Calculated properties

## AgSeS (P2/m)
r²SCAN results
imaginary part of the dielectric constant due to interband transitions at 3 eV: 4.6
imaginary part of the dielectric constant due to interband transitions at 5 eV: 4.4

## Cu12GaAl3 (P4/mmm)
r²SCAN results
CIELAB lightness L*: 77
a* value: 16
b* (CIELAB color): 1
chroma in the CIE L*a*b* colour space: 16

## CsK2O (P-1)
r2SCAN+rVV10 results
rigidity modulus: 2.2 GPa
Young's modulus E: 5.9 GPa
lateral contraction ratio ν: 0.33
theoretical density: 2.18 g/cm^3
hydrostatic bulk modulus: 5.3 GPa
elastic anisotropy index Aᵁ: 12

## Mo2MnF12 (P-1)
r2SCAN+U+rVV10 results
rigidity modulus: 13.1 GPa
Young's modulus E: 32.4 GPa
lateral contraction ratio ν: 0.24
theoretical density: 3.92 g/cm^3
hydrostatic bulk modulus: 20.3 GPa
elastic anisotropy index Aᵁ: 0.89